Q: What does MACE-MPA-0+D3(BJ) (machine-learned potential) give for monoclinic Bi2Sb2SSeTe4 (Cm, no. 8)?
A: The lowest optical phonon at the zone centre (negative if imaginary) is 41.71 cm⁻¹.

Q: What does DFT (PBEsol) give for orthorhombic BeRbCl3 (Cmc21, no. 36) (uniaxially strained by +1.6% along [001]) (remark: without LO-TO splitting)?
A: The highest zone-center phonon frequency is 627 cm⁻¹.

Task: estimate the r2SCAN meta-GGA result for cubic CuAuLaCa (F-43m, no. 216).
Answer: formation energy -0.48 eV per atom

Task: estimate the DFT (PBEsol) result for orthorhombic Zn2Mg3Ag (Amm2, no. 38).
Answer: density of states within about 0.2 eV of the Fermi level 0.251 states/eV per atom